First-principles data

crystal, system, functional, remark, "W 4f7/2 BE (vs. E_F, one-point calibration to experiment) [eV]", tungsten 4f7/2 core-electron binding energy shift (ΔCEBE) from the same level in the substrate [eV], initial-state component of the W 4f7/2 binding energy shift with respect to the substrate line [eV], W 4f7/2 final-state shift vs. the substrate line [eV]
"W(110), with half a layer of O in threefold hollows (2×1)", "surface W atom (bonded to 2 H, O and 10 W; 1.2 Å below the adsorbate-free surface's top heavy atom) beside the adsorbed product of the step H2 → H* + H* (H2 dissociates at a bond to H), coverage 0.88 per nm²", r2SCAN ΔSCF on r2SCAN+rVV10 geometries, "its lab check passed, but had no case like this; the product may have lower forms", 31.63, 0.24, 0.38, -0.14